formula, system, functional, remark, isotropic ⁵⁷Fe hyperfine coupling a [MHz], axial ⁵⁷Fe hyperfine coupling b (A∥ = a + 2b) [MHz]
gallium nitride, "complex formed by a Fe dopant on a Ga site and an interstitial F atom (Fe_{Ga}–F_{i}), charge -1, spin 5/2, about Cs symmetry, nucleus: Fe with 1 F at 1.95 Å and 4 N at 1.98 to 2.06 Å, part of the defect and with the most spin", r2SCAN on HSE06 geometries, "transition-metal guests' couplings missed their lab check; the orbital term is left out, and may be large", -12.7, 0.15